formula	space group	system	functional	remark	result
Al4As2GaInP4	Cm	+1.5% uniaxial strain along [001]	r²SCAN	-	hole mass (harmonic mean over directions) 0.281 m_e; energy relative to the unstrained cell 1.864 meV/atom; uniaxial stress, positive in tension 1.833 GPa
RuN3O3Br	P63mc	on the lattice of FeN3O3Br	EV93	doubtful	hole mass (harmonic mean over directions) 2.593 m_e
monoclinic AgCNS	-	-1% biaxial strain in the (100) plane	PBEsol	doubtful: it relaxed to a cell whose proportions differ from the given one's by over 8%	hole mass (harmonic mean over directions) 1.080 m_e; energy relative to the unstrained cell 0.054 meV/atom; mean in-plane stress, positive in tension -0.067 GPa
FeO6RuSr	P-31c	-	HLE16	doubtful	hole mass (harmonic mean over directions) 7.116 m_e
Ge2SrTe3	Immm	-	PBEsol	doubtful	hole mass (harmonic mean over directions) 0.129 m_e
ZnAl4P4S	R3m	-	LDA	-	hole mass (harmonic mean over directions) 0.422 m_e
GeN8PbSi4	I-4	+4.5% shear strain between [100] and [001]	mBJ	doubtful	hole mass (harmonic mean over directions) 1.566 m_e
La2YCu3O6	C2/m	-1.5% biaxial strain in the (001) plane	LDA	doubtful	hole mass (harmonic mean over directions) 1.728 m_e
Ag2Se2SiTe2Zn	C2	-	PBEsol	doubtful: the gap is so narrow that the bands may be inverted	hole mass (harmonic mean over directions) 0.354 m_e
Ba3SSe2	Immm	+1.5% shear strain between [001] and [100]	TASK	-	hole mass (harmonic mean over directions) 0.626 m_e
C2H7N3Se2	P-1	-	r2SCAN+rVV10	doubtful	hole mass (harmonic mean over directions) 2.691 m_e
CdK2SiTe4	I-42m	-	LDA	doubtful	hole mass (harmonic mean over directions) 0.981 m_e
AsB6NP4	P3m1	at 10 GPa	PBEsol	doubtful: the gap is so narrow that the bands may be inverted	hole mass (harmonic mean over directions) 0.344 m_e
N2OS3	Cc	-	rev-vdW-DF2	doubtful	hole mass (harmonic mean over directions) 4.063 m_e
MoNb2O8	Cmm2	+3% biaxial strain in the (001) plane	r²SCAN	-	hole mass (harmonic mean over directions) 2.444 m_e; mean in-plane stress, positive in tension 13.37 GPa
CaPbSn2O6	Pmm2	-	r²SCAN	doubtful	hole mass (harmonic mean over directions) 1.927 m_e